Simulation summary

[SevenNet-l3i5 (machine-learned potential)] Mo2Ga2C [P63/mmc]: elastic constant C44 = 16.83 GPa, Poisson's ratio (Hill average) = 0.396, longitudinal speed of sound in a polycrystal = 4.997 km/s, transverse speed of sound in a polycrystal = 2.072 km/s, elastic Debye temperature = 284.1 K
[DFT-LDA] Fe2Mn [P-3m1, no. 164]: formation energy = 0.06 eV per atom
[HSE06+D3] Sb2AsS2 [C2/m, no. 12], (001) biaxial strain, ε = +2.25%: lattice constant a = 11.04 Å, lattice constant b = 4.021 Å, lattice constant c = 12.38 Å, density = 5.125 g/cm³, mean distance to the nearest neighbour = 2.449 Å, shortest distance from S to its first shell of neighbours = 2.423 Å [expt.: unstrained Sb2AsS2 (pääkkönenite, C2/m): density 5.21 g/cm³ (calculated from X-ray cell)]
[OFR2] Ti7Mn2 [C2/m, no. 12], (001) biaxial strain, ε = +0.8%: volume = 15.3 Å³ per atom
[PET-MAD-S 1.6 (machine-learned potential)] Y4N2STe2 [C2/m, no. 12]: lowest optical phonon at the zone centre (negative if imaginary) = 66.94 cm⁻¹
[DFT (r2SCAN)] BaMgAg2Nb2O8 [P-3, no. 147] (remark: doubtful): hole mass (harmonic mean over directions) = 2.972 m_e
[hybrid DFT (HSE06)] LaAuSe2 [Pnnm, no. 58]: density = 7.122 g/cm³, mean distance to the nearest neighbour = 2.589 Å, lattice constant a = 6.589 Å, lattice constant b = 7.582 Å, lattice constant c = 4.609 Å, mean distance from the Se site to its first shell of neighbours = 2.440 Å
[DFT (r2SCAN)] AuAg4 [I4/m]: density of states within about 0.2 eV of the Fermi level = 0.253 states/eV per atom, shear modulus (Hill average) = 29.91 GPa, Young's modulus (Hill average) = 82.38 GPa, elastic constant C11 = 146.2 GPa, elastic constant C12 = 92.06 GPa, elastic constant C13 = 98.75 GPa
[TM] Mo2VSi2 [P4/mbm, no. 127], (001) plane strained biaxially by +2.4%, remaining dimensions unchanged: density of states within about 0.2 eV of the Fermi level = 0.862 states/eV per atom
[DFT (r2SCAN)] Ag2CuAsSe4 [Ama2, no. 40]: calculated band gap = 0.00 eV
[DFT (r2SCAN)] hafnium digermanide (HfGe2) [Cmcm, no. 63], uniaxial strain ∥ [001]: +2%, transverse dimensions constant: mean distance to the nearest neighbour = 2.692 Å, shortest distance from Hf to its first shell of neighbours = 2.778 Å, longest distance from Hf to its first shell of neighbours = 3.125 Å
[DFT (r2SCAN)] Ca4TiN4 [P-1], -3% uniaxial strain along [001]: calculated smallest direct gap = 2.102 eV